First-principles data

With SCAN, we obtain for Ag$_3$NbSe$_3$Te (space group R3m) a hole effective mass (harmonic mean over directions) of 0.596 m₀.